Calculated properties

Ba2Pd (I41/amd) | PBEsol | atomic volume 42.6 A^3/atom
MgNiO$_2$ (#166), temperature: 300 | Boltzmann equation in PET-OMat, on a structure that the potential relaxed and DFT didn't | MLIP-BTE ⟨κ$_{lat}$⟩ at room temperature 15.01 W/(m·K) | phonon thermal conductivity in the direction of highest conductivity at room temperature from Boltzmann transport calculations with an ML potential 17.35 W/(m·K) | smallest principal value of the MLIP-based BTE lattice thermal conductivity tensor at room temperature 10.34 W/(m·K) | max/min LTC anisotropy at room temperature (MLIP-BTE) 1.68 | orientation-averaged phonon thermal conductivity at room temperature excluding phonon-isotope scattering (BTE with MLIP force constants) 15.71 W/(m·K) | average phonon linewidth as a percentage of frequency at room temperature from a BTE calculation with a machine learning potential (MLP) 1.33 %
TlBiCuGaO4 (P21/c), temperature: 300 | Boltzmann equation in PET-MAD, on a structure that the potential relaxed and DFT didn't | wave-like tunneling fraction of κ$_L$ at room temperature from the Boltzmann transport equation with a machine learning potential 29.78 % | fractional four-phonon scattering rate Γ$_4$/Γ$_{tot}$ of heat-carrying phonons at room temperature from the Boltzmann transport equation (BTE) using an ML interatomic potential 10.7 % | κ-weighted median phonon MFP (MLIP, BTE, 300 K) 5.4 nm | 300 K lattice thermal conductivity (LTC) along a from the Peierls–Boltzmann equation using a machine-learned potential 0.77 W/(m·K) | bb component of the lattice thermal conductivity tensor at room temperature (BTE with MLIP force constants) 0.68 W/(m·K) | MLIP-based BTE lattice thermal conductivity along c at room temperature 0.32 W/(m·K)
Hf2CdN (P63/mmc) | r²SCAN | magnetization M 0.00 μB/atom
LaMnB$_4$(010) (#65) | r²SCAN | surface energy γ 2.07 J m-2
CuAuGaAlTe$_4$ (#82) | r2SCAN+rVV10 | bulk elastic modulus 58 GPa
ditungsten boride(211) (#140) | r²SCAN | work function φ 4.80 eV
Ti3SnO8 (P-4m2) | HSE06 | magnetization M 0.00 μB/atom
HfNbC$_2$ (#194) | HSE06 | calculated bandgap 0.00 eV
TiW$_7$ (#229) | r2SCAN, from the optical spectrum | ω$_p$,intra 5.94 eV
BaPbTi2O6 (R3m) | r2SCANh | atomic volume 12.7 A^3/atom
cubic K$_2$Cd$_2$(SO$_4$)$_3$ | HSE06 | electronic contribution to the dielectric constant 2.42 | lowest optical phonon frequency ω$_{opt}$(Γ) -36 cm-1 | max. Gamma-point phonon frequency (incl. LO/TO splitting) 1247 cm-1